Calculated properties

Crystal, Symmetry, Theory, Result
ScInN₂, R3̄m, B3LYP, calculated lowest direct bandgap 4.149 eV
PdAgCuSb, P3m1, PET-OMAD-S (machine-learned potential), lowest ω_opt(Γ) (< 0 if imaginary) 78.37 cm^-1